Computed values

Crystal, Case, Functional, Remark, Result
amorphous Ga-Zn-O with Ga:Zn = 1:5, "Zn atom (bonded to 4 O; to 5 O without the defect; 2.44 Å from the defect) at interstitial H (charge -1; as H on metal; nearest metals Zn at 1.6 Å, Zn at 1.7 Å, Zn at 2.4 Å, Zn at 2.4 Å and Zn at 3.0 Å)", r²SCAN, such values missed their lab check; a learned potential made the glass; usually not the lowest form at this charge, zinc-67 quadrupolar coupling C_Q 26.4 MHz; asymmetry parameter η of the electric field gradient tensor 0.59
Al_Si substitutional defect at the Σ9 (221)/[1-10] symmetric tilt GB in fluorite CoSi2, GB solute coverage = 0.79 atoms nm⁻², r²SCAN, not checked against measurements, "segregation energy at the most favourable site relative to the corresponding bulk CoSi2 site, negative if bound -0.39 eV"
amorphous In-Ga oxide (In:Ga = 1:2), "O atom (neighbours Ga at 1.87 Å (which has 4 O), In at 2.08 Å (5 O), In at 2.11 Å (5 O)), defect-free, quenched sample 8, 1 eV broadening, energy scale calibrated to ZnO's measured peak", r²SCAN with a full core hole, not checked against measurements; a learned potential made the glass, O K-edge absorption cross section at the 1st of 4 peaks 0.91 Mb; σ_abs at O K-edge peak 2 of 4 1.05 Mb; photoabsorption cross-section σ at the 3rd of 4 O K-edge peaks 0.82 Mb; peak absorption cross section σ_peak at the oxygen K edge (4th peak out of 4) 0.35 Mb
amorphous In-Ga-Zn oxide (In:Ga:Zn = 2:1:2), "O atom (bonded to 1 In, 1 Ga and 1 Zn; 3.68 Å from the defect) at interstitial H (charge +1; as a hydroxyl; nearest metals Zn at 2.5 Å, In at 2.7 Å, Zn at 2.7 Å, In at 2.8 Å and In at 3.5 Å)", LAK on r²SCAN geometries, such values missed their lab check; a learned potential made the glass; includes a lasting rearrangement of the glass, ¹⁷O quadrupole coupling constant (C_Q) 4.20 MHz
baddeleyite (ZrO2), "Ga_{Zr}-Ta_{Zr}, charge +1, spin 1/2, about C1 symmetry, nucleus: Zr with 7 O at 2.04 to 2.30 Å, 2.3 Å from the atom with the most spin", PBEsol on HSE06 geometries, "a lower, rearranged state exists; the isotropic part is numerically unsure by about 3 MHz; the isotropic part lacks core polarization", isotropic component of the ⁹¹Zr hyperfine tensor 6.73 MHz
CH3OH* → CH3O* + H* on Mo(321) precovered with 2.7 CH2CHCH2/nm², A = 1.11 nm², rev-vdW-DF2, "this method missed its lab check on clean surfaces' barriers; the layer rearranges into a higher form than its reference, and a lower one may exist", "E_a,rev (from separately adsorbed products) 1.93 eV"
sinoite (Si2N2O), "N_{O}-O_{N}, global-minimum configuration found for each charge state", HSE, not checked against measurements, "lowest diagonal component of the elastic dipole tensor in its principal axes, for charge state -2 and a Fermi level at the valence band edge (positive if it swells the crystal) -5.4 eV; elastic dipole tensor, middle principal component, q = -2, E_F at VBM, positive if the defect expands the lattice -0.6 eV; P_1 in the -2 charge state for E_F = E_v (elastic dipole principal values ordered P_1 ≥ P_2 ≥ P_3, positive for dilatation of the crystal) 8.2 eV"
low quartz (SiO2), "C_{Si}-V_{O}, total spin moment of 0 μB in the +2 charge state and 1 μB in the +1 charge state, with a metastable structure in the +1 charge state", HSE, one charge is never the lowest (negative U); an unsure charge correction; such values missed their lab check, emission FWHM at 0 K for electron capture in charge state +2 0.53 eV; luminescence band width at 0 K for capture of a hole by the defect with charge +1 0.94 eV
T-phase (P42/nmc) ZrO2 (101) film with 6 layers of metal ions and vacuum on both sides, "indexed on a 3.6 × 3.6 × 5.2 Å cell, with 2 H2O taken up on each face, doped with 1 Ge for Zr per 45 Å² cell, dopants in the middle layers", r²SCAN+rVV10, not checked against measurements; sensitive to the arrangement of H, absolute value of the change in the vacuum potential jump on dopant incorporation 0.01 eV
"breaking in water of the silicon–oxygen bond of SiF3-OSiH3, a cluster mimicking SiO2, by NH2OH binding through its own oxygen", "explicit solvation by 3 further H2O, 1 mol dm⁻³ etchant, by an associative mechanism", ωB97M-V/SMD//B3LYP-D4, this method missed its lab check, "Gibbs free energy of the third intermediate (adduct) relative to the separated reactants at 25 °C -14.4 kJ/mol; Gibbs free energy change from the separated reactants to the fourth intermediate (an adduct) at 25 °C 17.5 kJ/mol; ΔG for forming the fifth intermediate, an adduct, from the separate reactants at 25 °C 8.8 kJ/mol; Gibbs free energy of TS6 (Si-O bond cleavage) relative to the separated reactants at 25 °C 17.0 kJ/mol; free energy of the product complex with respect to the isolated reactants at 25 °C -7.3 kJ/mol"
"θ-TaN(0001), with a full layer of NH in the places of the next N", "Mo atom (in ClMoO2; bonded to 2 O and Cl, and to N of the surface) of the adsorbed product of the step N-H* + MoO2Cl2 → N-MoO2Cl* + HCl, coverage 1.12 per nm²", RPBE ΔSCF on r²SCAN+rVV10 geometries, "its lab check passed, but had no case like this; an idealized termination; the program warned about the relaxation's electronic state; the slab is probably too thin, so it may be 0.4 eV off; its calibration, in a metal, may not carry over; the product may have lower forms; less sure for a transition metal in a compound", BE(Mo 3d5/2) relative to the Fermi edge with single-line experimental calibration 230.10 eV
clean monoclinic HfO2(-111) surface, "C atom (in C11H10Co2O5; bonded to O and Co; one of 4 alike) of the adsorbed product of the step CCTBA → CO* + C11H10Co2O5* (CCTBA dissociates at its Co-C bond), θ = 0.76 nm⁻²", r²SCAN ΔSCF on r²SCAN+rVV10 geometries, not checked against measurements; the product may have lower forms, "initial-state part of the C 1s shift (relative to C bonded to O and Co in gaseous CCTBA, a mean over 6 such atoms) 0.38 eV"